Simulation summary

Calculations on the reaction PH3(g) → PH2* + H* (dissociative adsorption; PH2 goes to the Ga atom and H to the As atom) at two bonded surface atoms (bare Ga and bare As) on −1.5% biaxially strained clean GaAs(110) (1.31 nm² cell) with RPBE//r2SCAN+rVV10 (remark: not checked against measurements) yield an adsorption energy prior to reaction, negative for binding of -0.18 eV and an energy change on going from the separated reactants to the product of 0.09 eV. With HISS, we obtain for a defect pair of a gold substitutional and a manganese interstitial defect in diamond cubic elemental silicon [Fd-3m, No. 227] (net spin 3 μB at charge +1 and 4 μB at charge 0) (remark: may be a broken-symmetry spin state; from an extrapolated curve; such barriers missed their lab check, and real ones can be far lower) a classical electron trapping barrier from configuration-coordinate potential energy curves, defect charge +1 before capture of 1.15 eV and a classical hole capture barrier at charge 0 from the configuration coordinate diagram of 0.51 eV. With PBEsol on HSE06 geometries, we obtain for an As dangling bond (backed by one Al, one Ga and one In) with O in place of the As (charge 0; 0.7 Å into the In0.5Ga0.5As from the interface; nearest its centre are O at 0.0 Å, Al at 1.7 Å and Ga at 1.8 Å) in a stack of Al2O3/In0.5Ga0.5As(001) stack (As-terminated substrate) (remark: atoms' shifts narrowly missed their lab check; one small model of the interface; the alloy is an ordered stand-in) a defect-induced initial-state As 3d core-level shift for one atom 3.4 Å from the defect center of -0.01 eV, a defect-induced initial-state As 3d core-level shift for one atom 3.5 Å from the defect center of -0.13 eV, a defect-induced initial-state In 3d core-level shift for one atom 3.7 Å from the defect center of 0.39 eV, an average initial-state As 3d BE shift due to the defect for 2 atoms 3.7 Å from its center of 0.00 eV, a defect-induced initial-state Al 2p core-level shift for one atom 3.7 Å from the defect center of -0.14 eV and a defect-induced initial-state Al 2p core-level shift for one atom 3.8 Å from the defect center of -0.03 eV. With harmonic transition-state theory on rev-vdW-DF2, we obtain for the reaction CH3C(CH2)NCH2* → CH3C(CH2)NCH* + H* on Ni/Si-terminated NiSi(010) (axes b < a < c) (remark: this method missed its lab check on barriers) a 200 °C forward rate constant, log10(k/s⁻¹) of -1.2, a 300 °C forward rate constant, log10(k/s⁻¹) of 1.3, a 400 °C forward rate constant, log10(k/s⁻¹) of 3.1, a base-10 logarithm of the per-site reverse rate constant in s⁻¹ at 300 °C and unit coverages of 5.5 and a log₁₀ of the surface reaction probability per collision from the gas phase at 300 °C of 0.0.